First-principles data

Ta3BeN (Cmcm), wavelength: 633, thickness: 10; r2SCAN; minimum plasma frequency over polarization directions: 2.87 eV; reflectance at 633 nm: 53 %; −ε1/ε2 at 633 nm: 0.00; perceptual lightness L*: 76; color coordinate a*: 1; b* component in CIE L*a*b* color space: 4
tantalum tungsten silicide Ta3W2Si3 (#193); PBE; volume: 15.5 Å³/atom